DFT results

| Compound | Symmetry | Functional | Oxygen p-band centre (occupied states only) [eV] |
|---|---|---|---|
| Sr15Ni5O24 | Pmmm, orthorhombic | DFT-r2SCAN | -1.73 |